DFT results

| Formula | Symmetry | System | Functional | Remark | Result |
|---|---|---|---|---|---|
| freestanding (110)-oriented monoclinic HfO₂ (P21/c) thin film with a thickness of 3 cation layers | - | zero adsorbate coverage | one-shot HSE06 on r2SCAN+rVV10 orbitals and geometries | not checked against measurements; it may have no barrier to the lower form; only metastable | surface energy (mean of both faces) 1.9 J/m2; energy relative to the bulk monoclinic (P21/c) phase 1461.5 meV per cation |
| a free-standing (001) film of 6 cation layers cut from tetragonal (P42/nmc) ZrO2 | - | indexed on a 3.6 × 3.6 × 5.2 Å cell, with 2 × (O replaced by NH) on each face per 26 Å² cell | LDA on r2SCAN+rVV10 geometries | not checked against measurements | surface energy (mean of both faces, relative to the crystal and free NH3 and H2O at 0 K) 2.9 J/m2; energy relative to the bulk monoclinic (P21/c) phase and free NH3 and H2O at 0 K 835.1 meV per cation; energy of the crystal that it was cut from relative to the bulk monoclinic (P21/c) phase 54.7 meV per cation; energy change from the bare film (per O replaced by NH, taking up NH3 and giving off H2O, negative if favorable) 0.999 eV |
| PtSi | Pnma | (201) face, outer planes as cut: Si/Pt/PtSi/PtSi at depths of 0.0/0.3/0.6/1.7 Å, axes: 5.7 × 3.6 × 6.0 Å | r2SCAN+rVV10//rev-vdW-DF2 | not checked against measurements | surface energy 2.0 J/m2 |
| suspended 6-cation-layer-thick TiO₂ membrane cut parallel to the (001) plane of anatase (I41/amd) | - | 1 adsorbed NH₃ per face in a 2×2 cell (57 Å²) | r2SCAN+rVV10 | not checked against measurements | surface energy (mean of both faces, relative to the crystal and free NH3 at 0 K) 1.0 J/m2 |
| TiSi₂ | Fddd | (110) face, outer planes as cut: Si2/Ti2/Si2/Si2 at depths of 0.0/0.7/1.4/2.1 Å, axes: 4.8 × 8.3 × 8.5 Å | optB88-vdW//rev-vdW-DF2 | not checked against measurements; in this method the crystal is unstable against its neighbouring phases | surface energy 2.2 J/m2 |
| AlMo₃ | Pm3̄n | (210) face, outer planes as cut: Mo/AlMo4/Mo/Al at depths of 0.0/0.6/1.1/1.7 Å | r2SCAN+rVV10//rev-vdW-DF2 | not checked against measurements | surface energy (at mid-range chemical potentials) 3.5 J/m2 |
| free-standing (100) slab of polar orthorhombic (Pca21) Hf₀.₅Zr₀.₅O₂ with 2 cation layers | - | P ∥ c, alternating Hf/Zr planes, 2 H₂O(ads)/26 Å² on each face | PBEsol on r2SCAN+rVV10 geometries | the same calculation in r2SCAN+rVV10 missed its lab check | surface energy (mean of both faces, relative to the crystal and free H2O at 0 K) -0.2 J/m2 |
| AlNi | Pm3̄m | (201) face, unreconstructed stepped surface with Al-terminated (100) terraces, edge termination favoured by PBEsol at midpoint chemical potentials, minimum coordination number 8 (on Al), Al-deficient by 0.5 atoms per period vs. bulk and terraces | r2SCAN+rVV10 on rescaled PBEsol geometries | not checked against measurements | surface energy (chemical potentials midway between the pure elements' limits) 2.2 J/m2 |
| a free-standing (0001) film of 4 cation layers cut from wurtzite (P63mc) ZnO | - | 2×2 cell, with 2 × (F⁻ added on the positive face and H⁺ added on the negative face) per 36 Å² cell | one-shot HSE06 on r2SCAN+rVV10 orbitals and geometries | not checked against measurements | surface energy (mean of both faces, relative to the crystal and free HF at 0 K) 0.3 J/m2; energy relative to the bulk wurtzite (P63mc) phase and free HF at 0 K 75.7 meV per cation |
| free-standing (112̄0)-cut membrane of corundum-structured Al₂O₃ (R3̄c) comprising 6 cationic layers | - | indices referred to a 4.8 × 4.8 × 13.0 Å cell, in-plane lattice parameters optimized, as-cut areas used, clean surfaces | r2SCAN on r2SCAN+rVV10 geometries | not checked against measurements | surface energy (mean of both faces) 2.3 J/m2; energy relative to the bulk α (corundum, R-3c) phase 419.6 meV per cation; magnitude of the difference between its faces' vacuum levels 0.00 eV |
| Pd₂Si | P6̄2m | (101̄0) face, outer planes as cut: Pd2Si/Pd/Si/Pd at depths of 0.0/1.5/1.9/2.2 Å | rev-vdW-DF2 | not checked against measurements | surface energy 1.6 J/m2 |
| 9-cation-layer free-standing (100) slab of NaCl-type AlN (Fm-3m) | - | zero adsorbate coverage | r2SCAN+rVV10 | not checked against measurements | surface energy (mean of both faces) 1.8 J/m2; energy relative to the bulk wurtzite (P63mc) phase 493.4 meV per cation; energy of the crystal that it was cut from relative to the bulk wurtzite (P63mc) phase 289.1 meV per cation; magnitude of the difference between its faces' vacuum levels 0.00 eV |
| NiSi | Pnma | (011) surface, outer planes as cut: Si2/Si2/Ni2/Ni2 at depths of 0.0/1.0/1.7/2.1 Å, axes: 5.2 × 3.4 × 5.6 Å | rev-vdW-DF2 | not checked against measurements; the surface reconstructs far from this termination | surface energy (at mid-range chemical potentials) 1.9 J/m2; surface energy (Si-poor limit) 2.0 J/m2; surface energy (Si-rich limit) 1.7 J/m2 |
| ScAl₃ | Pm3̄m | (100) face, outer planes as cut: AlSc/Al2/AlSc/Al2 at depths of 0.0/2.0/4.1/6.1 Å | RPBE//rev-vdW-DF2 | not checked against measurements | surface energy (at mid-range chemical potentials) 1.2 J/m2 |
| ZrSi₂ | Cmcm | (130) face, outer planes as cut: Si/Zr/Si/Si at depths of 0.0/0.1/0.3/1.7 Å, axes: 3.7 × 14.8 × 3.7 Å | RPBE//rev-vdW-DF2 | not checked against measurements | surface energy 2.2 J/m2 |
| a free-standing (101) film of 6 cation layers cut from rutile (P42/mnm) SnO2 | - | with 1 × (O replaced by NH) on each face per 27 Å² cell | r2SCAN on r2SCAN+rVV10 geometries | not checked against measurements | surface energy (mean of both faces, relative to the crystal and free NH3 and H2O at 0 K) 2.0 J/m2; energy relative to the bulk rutile (P42/mnm) phase and free NH3 and H2O at 0 K 566.4 meV per cation; energy change from the bare film (per O replaced by NH, taking up NH3 and giving off H2O, negative if favorable) 0.475 eV |
| Rh₂Si | Pnma | (110) face, outer planes as cut: Rh/Rh/Rh/Rh at depths of 0.0/0.4/0.6/1.0 Å, axes: 5.5 × 3.9 × 7.4 Å | rev-vdW-DF2 | not checked against measurements | surface energy (at mid-range chemical potentials) 2.7 J/m2; surface energy (Si-poor limit) 2.6 J/m2; surface energy (Si-rich limit) 2.9 J/m2 |